First-principles data

amorphous SiO<sub>2</sub> surface with an OH density of 4.1 nm⁻², reaction C2H3O2* + H* → AcOH at a full inhibitor layer of acetic acid (bound by AcOH + OH* → C2H3O2* + H2O; 3.4 per nm²), in-plane cell area 1.45 nm² | transition-state theory on ωB97M-V//r²SCAN+rVV10 (remark: r2SCAN+rVV10 missed its lab check on layers' densities and losses; one patch of a glass that a learned potential made; the loss may only thin the layer; the slab has a lower form) | log10 of the site-normalized net reaction rate in s⁻¹ at 150 °C, with competing channels neglected -4.7 | log10 of the site-normalized net reaction rate in s⁻¹ at 250 °C, with competing channels neglected -1.3 | log10 of the site-normalized net reaction rate in s⁻¹ at 350 °C, with competing channels neglected 1.0 | log10 of the site-normalized net reaction rate in s⁻¹ at 450 °C, with competing channels neglected 2.7
hydroxylated wurtzite ZnO(0001) with a bridging OH density of 5.6 × 10¹⁴ cm⁻², Si atom (in ClH2Si; bonded to 2 H and Cl, and to O of the surface) of the adsorbed product of the step O-H* + SiH2Cl2 → O-SiH2Cl* + HCl, adsorbed at a surface density of 0.92 × 10¹⁴ per cm² | HSE06 ΔSCF on r²SCAN+rVV10 geometries (remark: not checked against measurements; the slab has an unscreened polarization field; the product may have lower forms) | ΔBE(Si 2p3/2) vs. Si bonded to 2 H and 2 Cl in SiH<sub>2</sub>Cl<sub>2</sub>(g) -3.36 eV
hafnia [Pca2<sub>1</sub>], Si–vacancy defect pair (Si<sub>Hf</sub>–V<sub>O</sub>), most stable configuration of each charge state | DD-r²SCAN (remark: the supercell may bias an open shell's anisotropy; not checked against measurements) | lowest principal value of the defect elastic dipole, q = +1, Fermi energy at the valence-band maximum (expansion positive) -25.1 eV | middle eigenvalue of the elastic dipole tensor, charge state +1, E<sub>F</sub> at the valence band maximum (positive for lattice expansion) -15.0 eV | P<sub>1</sub> in the +1 charge state for E<sub>F</sub> = E<sub>v</sub> (elastic dipole principal values ordered P<sub>1</sub> ≥ P<sub>2</sub> ≥ P<sub>3</sub>, positive for dilatation of the crystal) -3.2 eV
the aqueous oxidation of the Si-H bond of Si(AsH2)(SiH3)(OH)-H (a cluster model of silicon with arsenic) by H2O2, 3 further explicit waters, etchant at 1 mol/L, multistep oxidation | ωB97M-V/C-PCM//B3LYP-D4 (remark: this method missed its lab check) | relative Gibbs energy of the pre-reactive complex (25 °C, separated reactants as zero) 22.7 kJ/mol | ΔG of the adduct intermediate with respect to the separate reactants at 25 °C 72.7 kJ/mol | free energy of the second transition state (H–O bond forming, Si–H and O–O bonds breaking, hydrogen transfer) with respect to the isolated reactants at 25 °C 131.1 kJ/mol | product-complex free energy at 25 °C, referenced to the free reactants -423.3 kJ/mol
MgO [Fm-3m], Hf on Mg's site, in its lowest form at each charge | DD-r²SCAN (remark: the supercell may bias an open shell's anisotropy; not checked against measurements) | lowest principal value of the defect elastic dipole, q = +1, Fermi energy at the valence-band maximum (expansion positive) 7.7 eV | middle eigenvalue of the elastic dipole tensor, charge state +1, E<sub>F</sub> at the valence band maximum (positive for lattice expansion) 10.9 eV | P<sub>1</sub> in the +1 charge state for E<sub>F</sub> = E<sub>v</sub> (elastic dipole principal values ordered P<sub>1</sub> ≥ P<sub>2</sub> ≥ P<sub>3</sub>, positive for dilatation of the crystal) 10.9 eV
gas-phase reaction ZnMeI → ZnI + Me | r²SCAN-D4//PBE0-D3(BJ) (remark: the same calculation in ωB97M-V missed its lab check) | bond dissociation enthalpy at 298 K 281.4 kJ/mol
a-InGaZnO<sub>4</sub> (cooling rate 270 K/ps), Zn atom (bonded to 4 O; 3.93 Å from the defect) (the lower in coupling of 2 such) at an O vacancy holding one H (charge +1; as H on metal; the missing O was bonded to 1 In, 1 Ga and 2 Zn; nearest metals Zn at 1.6 Å, In at 2.2 Å, Zn at 2.6 Å, Ga at 3.1 Å and In at 3.4 Å) | LAK on r²SCAN geometries (remark: such values missed their lab check; a learned potential made the glass; includes a lasting rearrangement of the glass) | ⁶⁷Zn C_Q 16.0 MHz
rutile-phase TiO<sub>2</sub> containing 2 Y in place of Ti and 2 Cl in place of O per 8 formula units, lowest arrangement found, stress-free, space group Imma, the ideal rutile cell's axes a ≤ b | LDA (remark: the same calculation in r2SCAN+rVV10 missed its lab check; undoped rutile TiO2 comes out much too soft) | soft-mode frequency ω<sub>s</sub> in the a direction 94 cm-1 | b-axis soft-mode frequency 94 cm-1 | soft phonon frequency for polarization along c 216 cm-1 | fraction of the a-axis ionic permittivity due to the soft mode 0.13 | soft-mode fraction of the ionic dielectric constant along b 0.13 | c-axis soft-mode contribution normalized to the c-axis ionic dielectric constant 0.13
PhEt adsorbed on Ru(0001), PhEt: ethylbenzene | rev-vdW-DF2 | minimum adsorbate–surface C–Ru distance 2.14 Å | longest C-C bond length in the adsorbate 1.53 Å
CH<sub>2</sub>NC* on Ir(111) | rev-vdW-DF2 | q<sub>Bader</sub>(ads) -0.23 e | ΔΦ upon adsorption (1 adsorbate per 1.03 nm²) -0.59 eV | harmonic ν<sub>max</sub> of the adsorbate 3089 cm-1
an N vacancy near the interface of pseudomorphic Al0.5Ga0.5N on GaN(0001), 1.0 Å into the Al0.5Ga0.5N from interface 1, the Ga face, (0001), of GaN against Al0.5Ga0.5N, at a site bonded to 1 Al + 3 Ga | HISS (remark: one site in one model; shallow levels aren't counted) | charge state with minimum formation energy at the GaN VBM 3 e | q(E<sub>F</sub> = E<sub>CBM</sub>), GaN -1 e
Si<sub>0.5</sub>Ge<sub>0.5</sub>(100)-(2×1) with the dangling bond of every dimer atom saturated by one H, C atom (in C2H5O2; bonded to H, 2 O and C) of reacted acetic acid (turned into C2H5O2 (with H from the slab, on Si)), adsorbed at a surface density of 0.82 × 10¹⁴ per cm² | HSE06 ΔSCF on r²SCAN+rVV10 geometries (remark: not checked against measurements; one random arrangement of the alloy; other products may be lower) | C 1s XPS chemical shift referenced to the C atom bonded to C and 2 O in the free AcOH molecule -2.83 eV